polar orthorhombic (Pca21) HfO2 with Al on 6.25% of the cation sites and H on 3.12% of the anion sites, stress-free, one quasi-random Hf30Al2O62H2 cell, single domain, axis 1 the long one and 3 along the polarization as counted from fluorite by DFT (LDA) (remark: not checked against measurements) → C11 390 GPa, C22 394 GPa, C33 378 GPa, C23 133 GPa, C13 124 GPa, C12 155 GPa
polar orthorhombic (Pca21) HfO2 with Al on 6.25% of the cation sites and W on 3.12% of the cation sites, stress-free, one quasi-random Hf29Al2WO64 cell, single domain, axis 1 the long one and 3 along the polarization as counted from fluorite by DFT-HSE06 (remark: not checked against measurements) → C11 234 GPa, C22 387 GPa, C33 383 GPa, C23 120 GPa, C13 51 GPa, C12 92 GPa
polar Pca2₁ phase of HfO2 with 18.8 cat.% Ho and compensating vacancies on 4.69% of O sites, stress-free, one quasi-random Hf26Ho6O61 cell, single domain, axis 1 the long one and 3 along the polarization as counted from fluorite by DFT-PBEsol (remark: not checked against measurements; the polar phase is strongly distorted) → C11 329 GPa, C22 390 GPa, C33 390 GPa, C23 133 GPa, C13 113 GPa, C12 121 GPa
polar Pca2₁ phase of ZrO2 with 6.25 cat.% Eu and compensating vacancies on 1.56% of O sites, stress-free, one quasi-random Zr30Eu2O63 cell, single domain, axis 1 the long one and 3 along the polarization as counted from fluorite by DFT-HSE06 (remark: not checked against measurements) → C11 333 GPa, C22 390 GPa, C33 395 GPa, C23 135 GPa, C13 105 GPa, C12 134 GPa
polar o-HfO2 co-doped on the cation sublattice with Ba (3.12%) and Ta (6.25%), stress-free, one quasi-random Hf29Ta2BaO64 cell, single domain, axis 1 the long one and 3 along the polarization as counted from fluorite by DFT-r2SCAN (remark: not checked against measurements) → C11 347 GPa, C22 392 GPa, C33 376 GPa, C23 130 GPa, C13 100 GPa, C12 136 GPa
Cd-substituted wurtzite ZnO (8.33% cation-site substitution), (0001) film at -2% biaxial strain, one quasi-random Zn44Cd4O48 cell, single domain by r²SCAN+rVV10 (remark: not checked against measurements) → C11 203 GPa, C12 136 GPa, C13 127 GPa, C33 252 GPa, C44 29 GPa
Sc-doped wurtzite ZnO with Sc on 8.33% of cation sites and charge-compensating vacancies on 4.17% of cation sites, stress-free, one quasi-random Zn42Sc4O48 cell, single domain by DFT-r2SCAN (remark: not checked against measurements) → C11 186 GPa, C12 117 GPa, C13 97 GPa, C33 154 GPa, C44 38 GPa